Computed values

r2SCAN meta-GGA predicts that VCoP [P2_1/m] has a volume of 11.4 Å³ per atom. r2SCAN meta-GGA gives Zr2PdPt [Amm2] a volume of 19.1 Å³ per atom. r2SCAN meta-GGA gives Na2IrN [P-3m1] a volume of 17.6 Å³ per atom. r2SCAN+rVV10 gives RbAuPaTe3 [Cmcm] a volume of 33.8 Å³ per atom. r2SCAN meta-GGA predicts that BaCa2YPd [P4/mmm] has a volume of 37.6 Å³ per atom. r2SCAN meta-GGA predicts that Ti4Rh3Zn [P4/mmm] has a volume of 15.0 Å³ per atom. r2SCAN meta-GGA predicts that Zr2CrPd9 [P4/mmm] has a volume of 15.7 Å³ per atom. r2SCAN meta-GGA gives VRuRh4 [Cmmm] a volume of 13.5 Å³ per atom. r2SCAN+rVV10 gives ordered Rb0.2K0.8At [Immm] a volume of 47.5 Å³ per atom. r2SCAN meta-GGA gives Ti3As [I-4] a volume of 16.4 Å³ per atom. r2SCAN+rVV10 predicts that C14H18N2O4 [P-1] has a volume of 8.2 Å³ per atom. r2SCAN meta-GGA gives Au6Ge2Sb [C2/m] a volume of 19.9 Å³ per atom. r2SCAN meta-GGA predicts that KSO3Cl [P-3m1] has a volume of 20.2 Å³ per atom. r2SCAN+rVV10 predicts that K2Nd2US6 [C2/m] has a volume of 29.4 Å³ per atom. r2SCAN+rVV10 predicts that Rb3LaCe2S6 [C2/m] has a volume of 29.9 Å³ per atom. r2SCAN+rVV10 gives Sr3TeSe2 [Immm] a volume of 32.6 Å³ per atom. r2SCAN+U+rVV10 predicts that NiI3 [R-3] has a volume of 32.0 Å³ per atom. r2SCAN+rVV10 gives Sc2Se3 [R-3m] a volume of 25.6 Å³ per atom. r2SCAN meta-GGA gives Ta4Ni2N [Fd-3m] a volume of 13.7 Å³ per atom. r2SCAN meta-GGA gives NaLuMo2O8 [I-4] a volume of 12.2 Å³ per atom. r2SCAN meta-GGA predicts that Sc2MgNbC [P4/mmm] has a volume of 18.1 Å³ per atom. r2SCAN meta-GGA predicts that Ti6Mo5Ni [Cmmm] has a volume of 15.3 Å³ per atom. r2SCAN meta-GGA predicts that Ni2S3 [R-3c] has a volume of 14.9 Å³ per atom. r2SCAN meta-GGA gives La8AuGa2 [C2/m] a volume of 31.3 Å³ per atom.